DFT results

At the ωB97M-V/SMD//B3LYP-D4 level, the scission of the Si-N bond of Si(OH)3-NHSiH3 (a Si3N4 model cluster) by OH⁻ in aqueous solution (microsolvated by 2 extra waters, 1 mol/L etchant, associative route) (remark: this method missed its lab check; in ωB97M-V/SMD it lies below a neighboring minimum, so is no barrier from that side) shows a Gibbs free energy of TS3 (Si-N bond cleavage and H transfer) relative to the separated reactants at 25 °C of 24.4 kJ/mol.